First-principles data

| compound | symmetry | system | theory | mean density of states in a window of roughly ±0.2 eV centred on E_F [states/eV per atom] |
|---|---|---|---|---|
| ZrNbCAs (11-20) | P-3m1, #164 | thickness t = 6.7 Å | optB88-vdW | 0.430 |
| VMoRu | P4/nmm | (101) surface, 11.5 Å film | HSE06 | 0.603 |